the study of a defect (r2SCAN, against HSE06's band edges, with one trapped carrier's self-interaction removed) run on Na3Cd2SbO6 (space group #12), V_Na finished: defect's formation energy in mid-gap, under the growth that favours it = 1.18 eV
DFT-r2SCAN run on CuPt-ordered GaAs0.5P0.5 finished: formation energy = -0.48 eV per atom
r2SCAN+rVV10 run on Ba-La-Pd-Pt compound BaLa2PdPt2 (space group #63) finished: volume = 26.5 Å³ per atom
DFT-r2SCAN run on TlAg2Zn2(AsO4)3 (space group #15), V_Zn^0 (remark: unsure) finished: change of the net moment by a vacancy = 0.00 μB
DFT-HSE06 run on LiSiSe2 (space group #2) finished: calculated band gap = 2.78 eV
DFT-r2SCAN run on La-Pd-Al compound LaPd4Al (space group #123) finished: formation energy = -0.88 eV per atom
DFT-r2SCAN run on lead zirconium technetium oxide (Pb8Zr7TcO24) (space group #146) finished: formation energy = -2.56 eV per atom
r2SCAN+rVV10 run on niobium iridium platinum boride (NbIrPt6B) (space group #124), (001) face finished: surface energy = 1.90 J/m²
a learned potential (on structures that it relaxed and DFT didn't) run on barium hafnium niobium oxide (Ba7Hf6Nb2O24) (space group #166), ion: Cu, by: interstitial, directions: 1 finished: migration barrier for interstitial Cu along the easiest path, by a learned potential = 3.53 eV
r2SCAN+rVV10 run on rhombohedral quicksilver, (01-12) face finished: surface energy = 0.50 J/m²
r2SCAN+rVV10 run on silver tantalum sulfide (AgTa3S6) (space group #150) finished: magnetic moment = 0.00 μB per atom
DFT-r2SCAN run on Fe-Co compound Fe2Co (space group #164), (10-11) face finished: work function = 4.13 eV